Calculated properties

formula	space group	system	theory	remark	result
Ge3 N8 Sn3	No. 6	+2.25% biaxial (001) strain at constant perpendicular cell length	DFT (PBEsol)	doubtful	hole mass (harmonic mean over directions) 6.989 m_e
hafnium(IV) sulfide	-	isolated sheet, ε_biax = +1.5% in plane	MS2	-	hole mass (harmonic mean over directions) 0.276 m_e; energy relative to the unstrained cell 4.615 meV/atom; mean in-plane stress, positive in tension 1.442 N/m
Ba2 Bi1 O6 Ta1	No. 148	-0.8% (0001) biaxial strain	DFT (PBEsol)	-	hole mass (harmonic mean over directions) 0.404 m_e; energy relative to the unstrained cell 1.458 meV/atom; mean in-plane stress, positive in tension -1.846 GPa
Ge5 Si9	No. 160	-1.5% (10-10) biaxial strain	DFT (PBE)	doubtful: the gap is so narrow that the bands may be inverted	hole mass (harmonic mean over directions) 0.161 m_e
Pb1 S1 Se1 Zn1	No. 156	at a pressure of 6 GPa	GLLB-SC	-	hole mass (harmonic mean over directions) 0.648 m_e
hafnium(IV) silicate	No. 216	-	GLLB-SC	doubtful	hole mass (harmonic mean over directions) 2.614 m_e
Fe1 Ru1 Se4	No. 10	-	DFT (PBE)	-	hole mass (harmonic mean over directions) 0.784 m_e
Ge3 N8 Si3	No. 174	+1.5% (0001) biaxial strain	GLLB-SC	doubtful	hole mass (harmonic mean over directions) 3.599 m_e
Ge5 S2 Se1 Te2	No. 107	-	optB88-vdW	-	hole mass (harmonic mean over directions) 0.228 m_e
Hg1 S2 Zn1	No. 156	-	DFT-LDA	-	hole mass (harmonic mean over directions) 0.162 m_e
F1 H2 Sc1	No. 123	-	revTPSS	-	hole mass (harmonic mean over directions) 0.718 m_e
tungstia	No. 113	-1% (001) biaxial strain	DFT (PBE)	doubtful	hole mass (harmonic mean over directions) 1.670 m_e
Ga2 S2 Se2 Zn1	No. 35	-	DFT (PBE)	doubtful	hole mass (harmonic mean over directions) 0.596 m_e
Ge2 Sc2 Te5	No. 164	-	rev-vdW-DF2	-	hole mass (harmonic mean over directions) 0.672 m_e
MgSnGe2N4	Cm	-	r2SCAN meta-GGA	-	hole mass (harmonic mean over directions) 0.861 m_e
AlB5N6	Amm2	-	PBE+D3(BJ)	doubtful	hole mass (harmonic mean over directions) 1.133 m_e